Computed values

rVV10 predicts that a freestanding sheet of trigonal Sb2Te3 (No. 164) (N = 2 layers) has an electron affinity of 4.56 eV.
HSE03 gives the tetragonal Ni3Si(100) surface (No. 139) (thickness t = 3.5 Å) (remark: doubtful: it includes the strain energy of another functional's geometry) a surface energy of 2.00 J/m².
DFT-PBEsol predicts that a (100)-oriented film of YIr2P2 (about 8 Å thick, orientation given in the ordered crystal's axes, with rhodium in place of the outermost iridium) has a mean distance to the nearest neighbour of 2.443 Å, a height between the outermost atoms of 6.598 Å and a distance from a replaced site to the nearest atom of the rest of the film of 2.270 Å.
optB88-vdW gives the monoclinic LuO2(010) surface (No. 12) (thickness t = 3.6 Å) an ionization potential of 5.03 eV.
SG4 predicts that tetragonal Ba2Sr2SO3 (No. 139) has a theoretical band gap of 1.62 eV.
DFT (LDA) predicts that the point defect N_{O} (4-fold site) in orthorhombic BaCO3 (No. 44) (site fraction 1/18) has a net spin moment of the cell of 1 μB and a largest spin moment on one atom of 0.747 μB.
HISS gives the point defect Cd_{Au} in orthorhombic Y5Rh2Au (No. 69) (site fraction 1/4) a density of states within about 0.4 eV of the Fermi level of 0.642 states/eV per atom.
DFT-PBEsol gives the point defect Mn_{Ta}^0 in cubic Ta3Mn (No. 223) (32-atom supercell) a density of states within about 0.4 eV of the Fermi level of 1.021 states/eV per atom.